crystal & space group & system & theory & remark & ΔH$_f$ [eV/atom] & experiment \\
\hline
Cr3Mn4 & I4/mmm & - & SevenNet-l3i5 (machine-learned potential) & - & -0.08 & - \\
CuAlSTe & Ama2 & - & DFT (PBEsol) & - & -0.46 & - \\
Cs$_2$GeBrCl$_4$I & I4mm & - & DFT (PBEsol) & - & -1.39 & - \\
CoPt$_2$Ni & Pmm2 & - & rev-vdW-DF2 & doubtful: it includes the strain energy of another functional's geometry & -0.04 & - \\
Ag$_2$Zn$_2$Sn & P4/mbm & - & DFT (PBEsol) & - & 0.03 & - \\
HfTa$_4$CN$_3$ & Cm & - & r2SCAN meta-GGA & - & -1.06 & - \\
RhClI$_2$ & C2/m & sheet, layer count 1 & MS0 & doubtful: it includes the strain energy of another functional's geometry & -0.59 & - \\
cadmium metagermanate ilmenite & - & - & r2SCAN meta-GGA & - & -1.66 & - \\
Mg$_3$AlSc$_2$Cd$_2$ & Immm & - & DFT (PBEsol) & - & -0.23 & - \\
NaAcTe$_2$ & R$\bar{3}$m & - & PET-MAD-S 1.6 (machine-learned potential) & - & -1.61 & - \\
Sr$_8$TeSe$_3$H$_8$ & C2/m & - & PET-OMat-S (machine-learned potential) & - & -1.09 & - \\
monoclinic InGaAl₄As₆ & Cm, #8 & - & r2SCAN+D3(BJ) & doubtful: it includes the strain energy of another functional's geometry & -0.53 & - \\
SrCa$_3$Pt$_2$Cu$_2$Al$_8$ & Cm & - & r2SCAN+SOC & doubtful: it includes the strain energy of another functional's geometry & -0.63 & - \\
MgTl$_2$ZnF$_6$ & P4/mmm & - & HSE06 hybrid DFT & - & -2.56 & - \\
Mn$_{12}$SiGe$_3$ & Pm$\bar{3}$m & - & r2SCAN+rVV10 & doubtful: the cells may be in different spin or electronic states, so their differences needn't come from the stated change & -0.07 & - \\
YCuP & P-6m2 & - & HSE06 hybrid DFT & doubtful: it includes the strain energy of another functional's geometry & -1.14 & - \\
ScSbSe$_2$S & Pm & - & DFT-LDA & doubtful: it includes the strain energy of another functional's geometry & -1.03 & - \\
pyrite-type plumbic oxide & - & - & r2SCAN meta-GGA & - & -0.97 & PbO2 (tetragonal, P42/mnm): formation enthalpy -277 kJ/mol \\
ZrTi$_2$Fe$_3$ & P4/mmm & - & OFR2 & doubtful: it includes the strain energy of another functional's geometry & -0.31 & - \\
PbCu2O2 & I41/amd & - & r2SCAN meta-GGA & - & -0.73 & - \\
Ti4VIr3 & I4/mmm & - & DFT (PBEsol) & - & -0.76 & - \\
MgZn3Ge2Si2O12 & P1 & - & revTPSS & doubtful: it includes the strain energy of another functional's geometry & -2.05 & - \\
La2TaNbO8 & C2 & - & optB88-vdW & - & -3.63 & - \\
Au$_3$AgZn$_4$ & R$\bar{3}$m & - & r2SCAN meta-GGA & - & -0.19 & - \\
Rb$_4$HfTe$_4$ & I$\bar{4}$2m & - & r2SCAN meta-GGA & - & -1.24 & - \\
KRhSe$_2$ & R3m & - & DFT-LDA & doubtful: it includes the strain energy of another functional's geometry & -0.74 & - \\
Y$_4$CS$_3$ & I4/mmm & - & r2SCAN+D3(BJ) & - & -2.01 & - \\
In$_3$Al$_4$P$_2$As$_5$ & Cm & - & MACE-MPA-0 (machine-learned potential) & - & -0.38 & - \\
tin sesquiselenide (Sn$_2$Se$_3$) & R$\bar{3}$c & - & PET-OMAD-S (machine-learned potential) & - & -0.32 & - \\
Ta$_3$Ru$_2$Al & P4/mmm & - & r2SCAN+SOC & doubtful: it includes the strain energy of another functional's geometry & -0.30 & - \\
AcOH & F$\bar{4}$3m & - & MACE-MPA-0 (machine-learned potential) & - & -2.24 & - \\
VIr$_5$ & Cmmm & - & HSE06 hybrid DFT & doubtful: it includes the strain energy of another functional's geometry & -0.39 & - \\